Computed values

The (111) surface of TiIrSi (Pnma) was studied in r²SCAN, where its surface energy equals 2.39 J/m2.

The (101) face of tetragonal Nb2Al (No. 136) was studied in r²SCAN, where its surface energy equals 2.35 J/m2.

The (10-10) face of hexagonal InMo3S3 (No. 176) was studied in r²SCAN, where its surface energy equals 0.12 J/m2.

The (210) surface of Sr8Al12O24TeSe (P-43m) was studied in r²SCAN, where its surface energy equals 1.34 J/m2.

The (121) face of orthorhombic LaMg5Ga2 (No. 71) was studied in r²SCAN+rVV10, where its surface energy equals 0.97 J/m2.

The (111) face of cubic SrCu7O12 (No. 204) was studied in r²SCAN, where its surface energy equals 1.20 J/m2.

The (131) face of orthorhombic PdIn3 (No. 63) was studied in r²SCAN, where its surface energy equals 0.63 J/m2.

The (10-2) face of monoclinic VS3 (No. 11) was studied in r²SCAN+D4 (remark: may be polar), where its surface energy equals 0.39 J/m2.

The (1-11) face of triclinic YIn24Al7N32 (No. 1) was studied in r²SCAN, where its surface energy equals 1.55 J/m2.

Within r²SCAN, the (211) face of cubic Fe3PtN (No. 221) is found to have a surface energy of 1.98 J/m2.

The (40-1) surface of β-AgVO3 (Cm) was studied in r²SCAN, where its surface energy equals 0.38 J/m2.

Within PBEsol, the (111) face of cubic Pt6ZnSb (No. 225) is found to have a surface energy of 1.49 J/m2.

The (001) face of orthorhombic ZnGaAlO4 (No. 74) was studied in r²SCAN, where its surface energy equals 1.44 J/m2.

The (061) face of orthorhombic Hg2InBr (No. 63) was studied in r²SCAN+rVV10 (remark: perhaps lowered by a distortion), where its surface energy equals 0.35 J/m2.

Within r²SCAN, the (01-12) face of rhombohedral Dy3Mn2Co7 (No. 166) is found to have a surface energy of 1.76 J/m2.

The (100) face of monoclinic Hf15WO32 (No. 8) was studied in r²SCAN, where its surface energy equals 1.32 J/m2.